Simulation summary

compound, symmetry, theory, volume [Å³ per atom]
PdPtSi4, Fdd2, MACE-MPA-0 (machine-learned potential), 16.2
InTe2Tl3, No. 8, PET-OMAD-S (machine-learned potential), 33.1
CuInY, No. 189, PET-MAD-S 1.6 (machine-learned potential), 21.0
CoFeNiPt, No. 10, PBEsol, 12.0